| formula | space group | system | method | remark | distance from Pt to O (the nearest O) [Å] | stretching force constant between Pt and O (the nearest O) [eV/Å²] | distance from Pt to O (the 2nd nearest O) [Å] | stretching force constant between Pt and O (the 2nd nearest O) [eV/Å²] | distance from Pt to O (the 3rd to 4th nearest O) [Å] | stretching force constant between Pt and O (the 3rd to 4th nearest O) [eV/Å²] |
|---|---|---|---|---|---|---|---|---|---|---|
| ZnInGaO<sub>4</sub> | R3m, no. 160 | platinum atom occupying a zinc lattice site, ordered model, charge +2, 2 unpaired electrons | DFT-PBEsol | its small supercell probably lowers the symmetry | 2.00 | 11.3 | 2.02 | 7.7 | 2.03 | 7.0 |